Calculated properties

GaAlZnV (Pmm2), superlattice with 2/2 periodicity
functional: PET-OMAD-S (machine-learned potential)
shear modulus (VRH average): 75.60 GPa
VRH Young's modulus: 188.2 GPa
Poisson's ratio (Voigt–Reuss–Hill average): 0.245
isotropic aggregate V_P: 5.958 km/s
shear sound speed (polycrystalline): 3.464 km/s
θ_D from the mean sound velocity: 474.3 K

WVLa2N4 (Pmmm), superlattice with 3/3 periodicity
functional: PBEsol+DMFT
largest screened d-shell local moment in the paramagnetic phase: 0.280 μB
largest instantaneous d-electron local moment: 1.712 μB
quasiparticle mass enhancement: 1.186

NiRhMo2 (Pmmn)
functional: DFT (r2SCAN)
R at 589 nm: 61.60 %
index of refraction n for 589 nm light: 4.313
extinction coefficient at 589 nm: 4.086
index of refraction n for 193 nm light: 1.023
extinction coefficient at 193 nm: 2.732

ordered MgSn0.5Ge0.5O3 (C2/m), superlattice with 1/1 periodicity
functional: SCAN
energy at which optical absorption first reaches 10 per micrometre: 4.655 eV
R at 589 nm: 10.54 %
index of refraction n for 589 nm light: 1.961
extinction coefficient at 589 nm: 0.000
index of refraction n for 193 nm light: 2.148
extinction coefficient at 193 nm: 0.419

TiNi2Pt2 (P2/c), 2 + 2 superlattice
functional: EAM (force field)
bulk modulus K: 189 GPa

FeCu3Se2S2 (P-42m), superlattice with 2/2 periodicity
functional: DFT (r2SCAN)
E_f: -0.3 eV/atom

AgCeGe (P6_3mc)
functional: DFT (r2SCAN)
remark: doubtful: it includes the strain energy of another functional's geometry
E_f: -0.5 eV/atom

ordered ZnSe0.25Te0.75 (R3m)
functional: MACE-MPA-0 (machine-learned potential)
bulk modulus K: 47 GPa